[r2SCAN+rVV10] NaAgSc6I12 (R-3): B_0 = 23 GPa
[r2SCANh] HfSc2MgTe6 (P-31m): calculated band gap E_g = 1.23 eV